{"compound": "LiAlW2O8", "space_group": "P2", "system": "biaxially strained by -2.25% in the (100) plane, cell otherwise fixed", "method": "PET-OMAD-S (machine-learned potential)", "elastic strain energy [meV per atom]": 11.97, "average of the two in-plane principal stresses (tension taken as positive) [GPa]": -8.715}
{"compound": "Al2AsSb", "space_group": "P3m1", "method": "hybrid DFT (HSE06)", "computed band gap [eV]": 0.82}